Calculated properties

[PBEsol] GeSi2N4 (space group Pm), +1.12% shear strain between [001] and [010]: average nearest-neighbour interatomic distance = 1.749 Å, minimum first-shell distance around Si = 1.724 Å, longest Si bond length in the first coordination shell = 1.765 Å
[PBE] InBSbAs (space group Pmm2): cell volume per atom = 24 Å3/atom
[LDA] PbGeO2 (space group Cm, No. 8), under 4 GPa pressure: cell volume per atom = 15 Å3/atom
[PBE] AlGaAsSb (space group R3m, No. 160): E_f = -0.2 eV atom⁻¹
[PBEsol] ZrHfO4 (space group P-4m2, No. 115), [001] axis strained uniaxially by +2.4%: cell volume per atom = 11 Å3/atom
[LAK] NiSc6Te2 (space group P-62m, No. 189), [11-20] axis strained uniaxially by -0.8%: electronic density of states near the Fermi level (within about 0.2 eV) = 1.006 states/eV per atom
[PBE] Mg2CdHg2Te5 (space group I-4m2): calculated minimum direct band gap = 0.660 eV
[PBEsol] GaInSc4N6 (space group Pm, No. 6): cell volume per atom = 11 Å3/atom